With r2SCAN meta-GGA, we obtain for kalsilite (KAlSiO4) in P6_3 a strongest infrared line of 986 cm-1, a strongest infrared line's intensity of 1810 km/mol, a total infrared intensity of 4363 km/mol and a highest polar longitudinal frequency of 1129 cm-1.

With r2SCAN and HSE06, we obtain for Sr2CuTeO6 in I4/m a strongest infrared line of 641 cm-1, a strongest infrared line's intensity of 2042 km/mol, a total infrared intensity of 6722 km/mol and a highest polar longitudinal frequency of 751 cm-1.

With r2SCAN meta-GGA, we obtain for Sc2(HPO3)3 in P6_3/m a strongest infrared line of 1004 cm-1, a strongest infrared line's intensity of 3326 km/mol, a total infrared intensity of 13315 km/mol and a highest polar longitudinal frequency of 2502 cm-1.

Calculations on the barium calcium copper oxide BaCaCuO3 in C2/m with r2SCAN and HSE06 yield a strongest infrared line of 318 cm-1, a strongest infrared line's intensity of 565 km/mol, a total infrared intensity of 3683 km/mol and a highest polar longitudinal frequency of 610 cm-1.